First-principles data

Crystal	Space group	System	Method	Remark	Result
Y₃GaTe₂	C2/m	temperature: 300, grain: 20	r2SCAN meta-GGA	without scattering by electrons; metallic, and in good metals electrons carry most of the heat; the lattice part leaves out scattering by electrons, so may be too high	highest principal lattice thermal conductivity (LTC) at 300 K from an r2SCAN phonon BTE calculation 9.87 W m⁻¹ K⁻¹; direction-averaged phonon thermal conductivity of the isotopically pure crystal at 300 K from the Boltzmann transport equation with r2SCAN 9.50 W m⁻¹ K⁻¹; r2SCAN phonon thermal conductivity in the a direction at 300 K from Boltzmann transport theory 9.86 W m⁻¹ K⁻¹; lattice thermal cond. κ_latt ∥ b (T = 300 K, r2SCAN, Boltzmann eq.) 8.69 W m⁻¹ K⁻¹; r2SCAN BTE lattice thermal conductivity along c at 300 K 9.30 W m⁻¹ K⁻¹
Ga₃O₃N	R3̄m	-	r2SCAN meta-GGA	-	highest principal lattice thermal conductivity (LTC) at 300 K from an r2SCAN phonon BTE calculation 15.62 W m⁻¹ K⁻¹
Na₃InO₃	P2₁/c	temperature: 300	r2SCAN meta-GGA	-	highest principal lattice thermal conductivity (LTC) at 300 K from an r2SCAN phonon BTE calculation 1.94 W m⁻¹ K⁻¹; direction-averaged phonon thermal conductivity of the isotopically pure crystal at 300 K from the Boltzmann transport equation with r2SCAN 1.61 W m⁻¹ K⁻¹; four-phonon scattering fraction for heat-carrying modes at 300 K from the Boltzmann transport equation with r2SCAN 21.0 %; phonon mean free path at 50% cumulative lattice thermal conductivity at 300 K (BTE, r2SCAN) 6.4 nm; r2SCAN phonon thermal conductivity in the a direction at 300 K from Boltzmann transport theory 1.64 W m⁻¹ K⁻¹; lattice thermal cond. κ_latt ∥ b (T = 300 K, r2SCAN, Boltzmann eq.) 1.26 W m⁻¹ K⁻¹
GaAl7P8	F-43m	-	r²SCAN+rVV10	-	highest principal lattice thermal conductivity (LTC) at 300 K from an r2SCAN phonon BTE calculation 56.56 W m⁻¹ K⁻¹; increase in lattice thermal conductivity on isotopic purification at 300 K (dispersion-corrected r2SCAN) 1.73 %
LiBaB₃S₆	Cc	-	r²SCAN+rVV10	-	highest principal lattice thermal conductivity (LTC) at 300 K from an r2SCAN phonon BTE calculation 0.78 W m⁻¹ K⁻¹
chalcopyrite BeSiAs₂	I4̄2d	-	r2SCAN meta-GGA	-	highest principal lattice thermal conductivity (LTC) at 300 K from an r2SCAN phonon BTE calculation 124.66 W m⁻¹ K⁻¹
ordered ZnTe₀.₅Se₀.₅	P3m1	-	r²SCAN+rVV10	-	highest principal lattice thermal conductivity (LTC) at 300 K from an r2SCAN phonon BTE calculation 11.68 W m⁻¹ K⁻¹
Cu2HgSiTe2Se2	Fmm2	-	r²SCAN+rVV10	-	highest principal lattice thermal conductivity (LTC) at 300 K from an r2SCAN phonon BTE calculation 1.05 W m⁻¹ K⁻¹
ordered In₁.₅Al₀.₅O₃	R3̄	-	r2SCAN meta-GGA	-	highest principal lattice thermal conductivity (LTC) at 300 K from an r2SCAN phonon BTE calculation 13.62 W m⁻¹ K⁻¹
ordered AgIn₀.₅Al₀.₅O₂	P3̄m1	-	r2SCAN meta-GGA	-	highest principal lattice thermal conductivity (LTC) at 300 K from an r2SCAN phonon BTE calculation 18.05 W m⁻¹ K⁻¹; relative increase in r²SCAN κ_lat at T = 300 K on removing phonon-isotope scattering 0.81 %
Cs₂SnTe₄	Pnma	-	r²SCAN+rVV10	-	highest principal lattice thermal conductivity (LTC) at 300 K from an r2SCAN phonon BTE calculation 0.47 W m⁻¹ K⁻¹
ordered In₀.₂₅Al₀.₇₅N	Cm	-	r2SCAN meta-GGA	-	highest principal lattice thermal conductivity (LTC) at 300 K from an r2SCAN phonon BTE calculation 109.17 W m⁻¹ K⁻¹; relative increase in r²SCAN κ_lat at T = 300 K on removing phonon-isotope scattering 0.49 %